Computed values

SnAu<sub>4</sub>Ge<sub>3</sub>As<sub>4</sub> [P1, triclinic]
functional: r²SCAN+D3(BJ)-ATM
mixing energy relative to AuSnAs and AuGeAs in the C2 structure: 8.074 meV atom⁻¹

Zn<sub>4</sub>As<sub>2</sub>IBr [I-4, tetragonal], +0.8% (100) biaxial strain
functional: r²SCAN
unit-cell edge length c: 11.99 Å
ρ: 4.879 g/cm³
mean nearest-neighbour distance: 2.481 Å
minimum first-shell distance around I: 2.848 Å
distance from iodine to the furthest atom in its first coordination sphere: 2.853 Å
out-of-plane strain ε<sub>⊥</sub> for the (100) orientation: -0.996 %

ZrPdAgSn [F-43m]
functional: RPA@r²SCAN
formation energy from the elements: -0.46 eV atom⁻¹

Tl<sub>2</sub>CuAgS<sub>4</sub> [I-42m, tetragonal]
functional: HSE06
calculated bandgap: 0.20 eV

Al3B3As4Sb2 [P3m1], +1.5% biaxial strain in the (0001) plane, other dimensions held
functional: SevenNet-l3i5+D3(BJ) (machine-learned potential)
E<sub>strain</sub>: 3.975 meV atom⁻¹
mean in-plane normal stress in the tension-positive convention: 2.158 GPa

Ag<sub>2</sub>KCsTe<sub>2</sub> [P-3m1, trigonal]
functional: PBEsol
frequency of the lowest Γ-point optical mode (negative values denote imaginary frequencies): 35.70 cm^-1

Ti2NbGeSi5 [C2]
functional: r²SCAN
⟨d<sub>NN</sub>⟩ (Nb site, 10-fold coordination): 2.707 Å

MgB<sub>2</sub>GeO<sub>6</sub> [R-3, rhombohedral]
functional: r²SCAN+rVV10
electron band mass: 1.03 m_0